Calculated properties

| formula | space group | functional | remark | K$_0$ [GPa] |
|---|---|---|---|---|
| BaSr$_2$O$_3$ | P$\bar{3}$m1, #164 | PBEsol | - | 87 |
| RbKTl2Br2Cl2 | P2/m | LDA | - | 23 |
| ordered Rb$_{0.5}$K$_{0.5}$BrF | Cmcm, #63 | HSE06 | - | 20 |
| HfRuRhAl | F-43m | LDA | - | 227 |
| Au$_{10}$CoNi | I4/mmm, #139 | PET-OMat-S (machine-learned potential) | not the ground state | 136 |
| ordered SrZn$_2$Al$_{0.5}$In$_{0.5}$Si | C2, #5 | PBEsol | - | 65 |
| Ga3As2Sb | P3m1 | PBEsol | - | 61 |
| Cr$_7$Al$_2$ | P$\bar{3}$m1, #164 | PBEsol | - | 226 |
| AgCuZnSiSe$_4$ | I$\bar{4}$, #82 | PET-OMat-S (machine-learned potential) | - | 56 |
| BaMgSe$_2$ | R3m, #160 | PET-MAD-S 1.6 (machine-learned potential) | - | 50 |
| RhCu3 | Pmm2 | PET-MAD-S 1.6 (machine-learned potential) | - | 157 |
| LaCu2BiO2S2 | P4mm | r2SCAN | - | 88 |